{"compound": "monoclinic GeB2O5", "space_group": "C2", "method": "DFT-r2SCAN", "calculated band gap [eV]": 4.99}
{"compound": "Bi3Sb4", "space_group": "R-3m", "method": "r2SCAN+D4", "free-carrier plasma frequency along the direction where it is highest [eV]": 10.11, "resistivity–mean free path product [10⁻¹⁶ Ω m²]": 7.7, "minimum ρλ over the transport axes [10⁻¹⁶ Ω m²]": 7.6, "ρλ along the worst axis [10⁻¹⁶ Ω m²]": 8.1}